First-principles data

Crystal  Space group  Case  Method  Remark  Result
gas-phase dissociative ionization e⁻ + iPrOH → iPr⁺ + OH + 2 e⁻  -  parent molecule: isopropanol  r²SCAN-D4//ωB97X-D3(BJ)  -  thermodynamic energy threshold E_thr at 0 K 11.13 eV
gas-phase ion-pair formation e⁻ + RhMe(CO)4 → RhMe(CO)3⁻ + CO⁺ + e⁻  -  -  PBE0-D3(BJ)//ωB97X-D3(BJ)  not checked against measurements  thermodynamic energy threshold E_thr at 0 K 13.52 eV
β-Ga2O3  C2/m  chromium substitutional on gallium (CrGa), charge +2, spin 1/2, on the Ga site with 4 O at a mean 1.84 Å, about Cs symmetry, nucleus: O with 1 Cr at 1.67 Å and 2 Ga at 2.14 to 2.15 Å, 1.67 Å from the atom with the most spin  PBEsol on HSE06 geometries  -  isotropic ¹⁷O hyperfine constant A_iso -2.08 MHz; uniaxial hyperfine constant b of the oxygen-17 nucleus (A∥ = a + 2b) -9.17 MHz; e²qQ/h for ¹⁷O 3.59 MHz; N↑ − N↓ in the atom's Voronoi cell 0.023 electrons
amorphous In-Zn oxide (In:Zn = 1:1)  -  O atom (neighbours Zn at 1.93 Å (which has 4 O), Zn at 1.96 Å (2 O), Zn at 1.97 Å (5 O), In at 2.12 Å (5 O); 3.06 Å from the defect) at an O vacancy (charge 0; the missing O was bonded to 1 In and 3 Zn; nearest metals Zn at 1.4 Å, Zn at 1.8 Å, Zn at 1.9 Å, In at 2.3 Å and Zn at 3.0 Å)  HSE06 ΔSCF on r²SCAN geometries  not checked against measurements; a learned potential made the glass  O 1s core-level binding energy shift relative to the O average in the defect-free film 0.18 eV
a-InGaZnO4 (low density, 5.53 g/cc)  -  In atom (bonded to 6 O; 2.79 Å from the defect) at interstitial H (charge +1; as a hydroxyl; nearest metals Zn at 2.5 Å, Ga at 2.7 Å, In at 2.8 Å, Zn at 2.9 Å and Zn at 3.0 Å)  r²SCAN  such values missed their lab check, which had only other elements; a learned potential made the glass  ¹¹⁵In C_Q -239 MHz; electric-field-gradient (EFG) asymmetry η 0.72
reaction AlH(CH3)2Cl* + CoCl* → Al(CH3)2Cl* + CoHCl* on the Al/Co-terminated CoAl(110) surface  -  -  RPBE//rev-vdW-DF2  the program warned about an electronic state; the path may rise further; only an estimate, as no saddle converged  ΔE‡ from the separately adsorbed reactants 1.18 eV
interstitial O at the asymmetric 33.6° grain boundary (-2 -13 5)/(-3 -3 2) (Σ33) in bcc Mo  -  site ranked 1 of 90 from the most stable by a learned potential, 0.72 solute atoms per nm²  PBEsol + Landauer transport  the same calculation in r2SCAN missed its lab check on pure metals' clean boundaries  solute-induced increase in specific grain boundary resistance 0.037 fΩ m²; areal resistance 0.850 fΩ m²; electron reflection coefficient R (mean), (-2 -13 5) side incidence 52.0 %; electron reflection coefficient R (mean), (-3 -3 2) side incidence 51.2 %; specific Landauer conductance (per unit area) 0.6073 ×10¹⁵ S/m²
gas-phase dissociative ionization e⁻ + NiMe → Ni⁺ + CH3 + 2 e⁻  -  -  B2GP-PLYP-D3(BJ)//ωB97X-D3(BJ)  not checked against measurements; the double hybrid and the other functionals disagree; spin-contaminated  thermodynamic energy threshold E_thr at 0 K 9.28 eV
γ-InSe  -  germanium substitutional on selenium (GeSe), on the 3a site with 3 In neighbours at a mean 2.65 Å  DD-RSH-CAM  a charge may not be stable  double acceptor level (1-/2-) above Ev 1.24 eV; double acceptor level (1-/2-) below Ec 0.21 eV
w-AlN  -  manganese interstitial defect (Mn_i), charge +1, no free-carrier scattering, 1e20 defects/cm³, averaged over directions  r²SCAN + T-matrix and Boltzmann transport  this method missed its lab check on dopants that give free carriers; the defect's scattering is probably a little low  LTC at 300 K with the defect modelled as massless and altering only the interatomic force constants 242 W/mK
amorphous In2O3 (a-In2O3)  -  In atom (bonded to 5 O; 2.51 Å from the defect) at interstitial H (charge +1; as a hydroxyl; nearest metals In at 2.5 Å, In at 2.5 Å, In at 2.7 Å, In at 2.8 Å and In at 2.9 Å)  HSE06 on r²SCAN geometries  such values missed their lab check, which had only other elements; a learned potential made the glass  ¹¹⁵In C_Q 182 MHz
Cu2As  P4/nmm  r2SCAN structure  GGA-PBEsol  -  average Fermi velocity 8.26 ×10⁵ m/s
amorphous In-Ga-Zn oxide (In:Ga:Zn = 1:1:2)  -  O atom (neighbours Zn at 1.88 Å (which has 3 O), Zn at 1.98 Å (4 O), Zn at 2.07 Å (4 O), In at 2.17 Å (6 O); 3.48 Å from the defect) at an O vacancy holding one H (charge -1; as H on metal; the missing O was bonded to 2 In and 2 Zn; nearest metals In at 1.7 Å, Zn at 1.9 Å, Zn at 2.0 Å, Zn at 2.6 Å and Zn at 3.3 Å)  r²SCAN ΔSCF  not checked against measurements; a learned potential made the glass; it may ionize in a larger cell; metals trap two of the electrons, and in HSE06 such forms are almost never as stable as charge +1; includes a lasting rearrangement of the glass; without the cell's charged background, about 0.2 eV higher per unit of positive charge  O 1s core-level binding energy shift relative to the O average in the defect-free film 0.16 eV
amorphous In-Ga-O with In:Ga = 1:5  -  O atom (bonded to 3 Ga at 1.82 to 1.91 Å), defect-free, quenched sample 2  r²SCAN  such values missed their lab check; a learned potential made the glass  ¹⁷O quadrupole coupling constant (C_Q) 6.60 MHz; electric-field-gradient (EFG) asymmetry η 0.12
hexagonal La2O3  P-3m1  hydrogen substitutional on oxygen (HO), on the 1a site with 6 La + 6 O neighbours at a mean 2.94 Å  HSE06  a lower state may be missing; a further charge may be stable; this method missed its lab check  q_max (stable charge states) 1 e
gaseous [MoCl4]2  -  -  ωB97M(2)//PBE0-D3(BJ)  a ground state's spin is unsure  energy of the broken-symmetry singlet relative to the quintet 1.6 kJ/mol
Y3Pd2Si3  Cmcm  r2SCAN structure, axes a < b < c  PBEsol + Boltzmann transport with a constant mean free path  the same calculation in r2SCAN missed its lab check; so anisotropic that a polycrystal's value can lie far from the mean  ordinary Hall effect (OHE) coefficient in a weak a-axis magnetic field at 295 K (negative for electrons) -3.61 ×10⁻¹⁰ m³/C; 295 K ordinary Hall coeff. (low field, B along b, − for electrons, + for holes) 3.96 ×10⁻¹⁰ m³/C; ordinary part of the weak-field Hall coefficient at 295 K for H//c (RH < 0 if electron-like) 9.66 ×10⁻¹⁰ m³/C; orientationally averaged weak-field ordinary Hall coefficient at 295 K 3.34 ×10⁻¹⁰ m³/C
Sn5Rh6B2  P-62m  r2SCAN structure  r²SCAN with spin–orbit coupling  -  ballistic conductance per unit area across the (0001) plane 0.330 ×10¹⁵ S/m²; ballistic conductance per unit area across the (10-10) plane 0.298 ×10¹⁵ S/m²; ballistic conductance per unit area across the (11-20) plane 0.305 ×10¹⁵ S/m²; ballistic conductance per unit area across the (10-11) plane 0.311 ×10¹⁵ S/m²
gaseous PCl2Br  -  name: bromodichlorophosphine  binary-encounter-Bethe (BEB) theory on Hartree-Fock orbitals with an ωB97M-V threshold  not checked against measurements  electron-impact total ionization cross section (TICS) at 12 eV 0.320 Å²; electron-impact total ionization cross section (TICS) at 15 eV 1.81 Å²; electron-impact total ionization cross section (TICS) at 20 eV 5.02 Å²; electron-impact total ionization cross section (TICS) at 30 eV 9.20 Å²; electron-impact total ionization cross section (TICS) at 50 eV 12.4 Å²; electron-impact total ionization cross section (TICS) at 70 eV 12.8 Å²
decomposition CH3F* → CH3* + F* over MnP-structured RhSi (011), Si termination, axes b < a < c  -  -  RPBE//rev-vdW-DF2  a structure isn't fully relaxed  activation barrier relative to the adsorbed reactant 0.58 eV; ETS − E(gas-phase reactant) 0.67 eV
H-terminated Si(111) (one H per surface Si) after addition of 5.2 HCl per nm²  -  recoil ejection of SiCl3 from the surface, kick along the outward normal to the group SiCl3 as a whole, which has 1 Si-Si bond to the surface and whose Si lies 1.72 Å below the highest atom, 1.15 nm² cell at 0 K, one trajectory after a recoil of 6.102 eV  r²SCAN molecular dynamics  -  normal kinetic energy of SiCl3 at 18.39 fs 5.69 eV; normal kinetic energy of SiCl3 at 35.99 fs 4.91 eV; normal kinetic energy of SiCl3 at 55.79 fs 3.99 eV; normal kinetic energy of SiCl3 at 77.79 fs 3.03 eV; normal kinetic energy of SiCl3 at 104.19 fs 2.06 eV; normal kinetic energy of SiCl3 at 137.19 fs 1.14 eV
dissociative electron attachment to gas-phase WF3Cl3 yielding F⁻ and WF2Cl3  -  -  r²SCAN-D4//ωB97X-D3(BJ)  not checked against measurements  thermodynamic energy threshold E_thr at 0 K 1.18 eV
amorphous indium gallium zinc oxide with an atomic ratio of In:Ga:Zn = 2:2:1  -  O atom (bonded to 3 In and 1 Zn; 2.92 Å from the defect) at interstitial H (charge -1; as H on metal; nearest metals Ga at 1.8 Å, In at 1.9 Å, Ga at 2.8 Å, In at 3.1 Å and In at 3.3 Å)  r²SCAN  not checked against measurements; a learned potential made the glass; usually not the lowest form at this charge; without the cell's charged background, about 0.2 eV higher per unit of positive charge; with the core hole its sign may differ  initial-state contribution to the O 1s binding energy shift from the average over O atoms in the defect-free film -0.74 eV; initial-state ΔBE(O 1s) vs. the same atom without the defect -0.27 eV
gas-phase reaction Ir(MeCp)(chd) + H2 → IrH(chd) + MeCpH  -  chd: 1,3-cyclohexadiene  PBE0-D3(BJ)  not checked against measurements; the saddle lies below the separated products; oxidative addition wasn't searched  single-step enthalpy barrier at 298 K from separated reactants 143.5 kJ/mol; Eyring activation entropy of one step at 298 K and 1 bar, with separated reactants as reference -121 J/(mol K)